Simulation summary

compound & symmetry & functional & net moment [μB/atom] \\
\hline
Mg17Al11Si (magnesium aluminum silicide) & Cm & DFT (r2SCAN) & 0.00 \\